DFT results

Compound, Symmetry, Case, Theory, Remark, Result
intermetallic Zr3Au2Al, "Fd-3m, cubic", "Zn_Au center, 1 of 8 replaced", HSE06, -, calculated E_LUMO − E_HOMO 0.000 eV
intermetallic TiTaCo4Ni2, "Pmm2, orthorhombic", -, r2SCAN, doubtful, V/N 11.7 Å^3/atom